Simulation summary

| Formula | System | Theory | Bader charge of Sn (ground state) [e] | Change in the Bader charge of Sn (from the perfect crystal) [e] |
|---|---|---|---|---|
| rutile tin dioxide | Pt substituting for Sn (PtSn), charge 0, atom: Sn with 6 O at 2.05 to 2.07 Å, 3.2 Å from the defect | r2SCAN | 2.57 | -0.01 |